DFT results

With HSE06, we obtain for ordered In0.75Al0.25P (space group Pmm2) an atomic volume of 24.3 Å^3/atom.
In the lab, LaRh2 (Fd-3m) shows a band gap of 0 eV (a metal, no gap). With PBEsol+SOC, we obtain for C15 LaRh2 (space group Fd-3m) a calculated energy band gap of 0.00 eV.
With r²SCAN, we obtain for MgHg4S4Se (space group R3m) (+1.6% biaxial strain in the (0001) plane) a calculated min. direct gap of 0.170 eV.
With HSE06, we obtain for CdHg2Zn2S5 (space group I-4m2) (in the CdHg2Zn2Se5 lattice) (remark: without LO-TO splitting) a highest Γ-point phonon frequency of 264 cm⁻¹.
With r2SCAN+rVV10, we obtain for Hf3Se4Te2 (space group P-3m1) a mass density of 7.546 g/cm³, a mean nearest-neighbour distance of 2.716 Å, a lattice constant a of 3.821 Å, a c-axis lattice parameter of 19.26 Å and an avg. NN distance at the Hf site (6 neighbors) of 2.740 Å.
With HSE06, we obtain for hcp Ag (space group P63/mmc) (+2.25% shear strain between [0001] and [11-20]) a density of states N(E) averaged over approximately E_F ± 0.2 eV of 0.252 states/eV per atom, a ⟨v_F⟩ of 14.53 10⁵ m/s, a strain energy of 0.231 meV atom⁻¹ and a τ of 0.405 GPa.
With r2SCAN+rVV10, we obtain for TaNiCu4 (space group F-43m) an atomic volume of 12.1 Å^3/atom.
Calculations on Sr2Ca2Bi2S (space group I4/mmm) (-1.5% uniaxial strain parallel to [001]) with HSE06 yield a calculated energy band gap of 1.16 eV.